{"compound": "HgAl2Te4", "space_group": "I-4", "system": "(101) surface", "method": "r2SCAN+rVV10", "γ_surf [J/m^2]": 0.46}
{"compound": "Li5Ga2Al2(01-12) surface", "space_group": "P-3m1, trigonal", "method": "DFT (PBEsol)", "electron work function [eV]": 3.63}
{"compound": "Ni3Sc12N12H2", "space_group": "Immm, orthorhombic", "method": "r2SCAN, with independent particles", "optical constant k of the film at 193 nm": 1.53, "film refractive index at 193 nm": 2.23}
{"compound": "Na3P", "space_group": "P2_13, cubic", "method": "r2SCAN meta-GGA", "E_form [eV per atom]": -0.42, "measured": "Na3P (Na3As type, P63/mmc): formation enthalpy -32 kcal/mol, or -0.347 eV/atom"}
{"compound": "LaCo4Sn3Sb9", "space_group": "R3", "system": "temperature: 300", "method": "r2SCAN+rVV10", "lattice thermal conductivity along [001] at 300 K obtained by solving the BTE with r2SCAN force constants [W/(m K)]": 4.13}
{"compound": "MgCl2", "space_group": "Fd-3m, cubic", "system": "temperature: 300, grain: 20", "method": "Boltzmann equation in PET-MAD, on a structure that the potential relaxed and DFT didn't", "coherence fraction κC/κL at 300 K (MLIP, BTE) [%]": 6.53, "4-phonon scattering normalised by total scattering for heat-transporting modes at 300 K (phonon Boltzmann equation, MLFF) [%]": 4.8, "MFP below which phonons contribute 50% of κ_lat at 300 K (ML potential, BTE) [nm]": 36.5, "MLIP lattice thermal conductivity in the a direction at 300 K from the phonon BTE [W/(m K)]": 4.00, "lattice thermal conductivity κb at 300 K from BTE calculations with an ML potential [W/(m K)]": 4.00, "lattice contribution to the c-axis thermal conductivity at 300 K from Boltzmann transport theory with a machine learning potential (MLP) [W/(m K)]": 4.00}
{"compound": "ordered Cd0.5Zn0.5HfN2", "space_group": "R3m, rhombohedral", "method": "r2SCAN+rVV10", "V/N [Å³ per atom]": 13.4}
{"compound": "Hg2VO3", "space_group": "C2/m, monoclinic", "system": "carriers: holes", "method": "HSE06 with spin-orbit coupling where it matters, at 300 K", "valence-band DOS effective mass md* from HSE06 [m_0]": 1.54}
{"compound": "AlTi3Mo2N3", "space_group": "P4/mmm, tetragonal", "method": "r2SCAN meta-GGA", "K0 [GPa]": 240}
{"compound": "In3S4", "space_group": "R-3m, rhombohedral", "method": "r2SCAN, from the Fermi surface", "mean plasma frequency [eV]": 3.37}
{"compound": "GdNb3O6", "space_group": "P6322", "system": "(11-21) surface", "method": "r2SCAN meta-GGA", "remark": "may be polar", "γ_surf [J/m^2]": 1.91}
{"compound": "Mg3Al13O2", "space_group": "P-3m1", "method": "phonons alone in r2SCAN, at 300 K", "r2SCAN electron mean free path at 300 K, including any spin-orbit correction [nm]": 12.9, "phonon-limited electrical resistivity at 300 K [micro-ohm cm]": 7.72}
{"compound": "MoBO3", "space_group": "P6_3/m, hexagonal", "method": "r2SCAN+U", "thermal-conductivity-weighted median phonon mean free path Λ50 at 300 K (Boltzmann transport, r2SCAN with Hubbard U) [nm]": 72.4, "four-phonon contribution to the total scattering rate of heat-carrying phonons at 300 K (BTE, r2SCAN+U) [%]": 13.9}
{"compound": "InTaO3", "space_group": "Fd-3m", "method": "r2SCANh", "V/N [Å³ per atom]": 14.7}
{"compound": "Ti2MoCu", "space_group": "P4/nmm, tetragonal", "method": "r2SCAN meta-GGA", "G-modulus [GPa]": 30, "Young modulus [GPa]": 83}
{"compound": "Ru4BeSi2", "space_group": "Pnma, orthorhombic", "method": "r2SCAN meta-GGA", "net spin moment [Bohr magnetons per atom]": 0.00}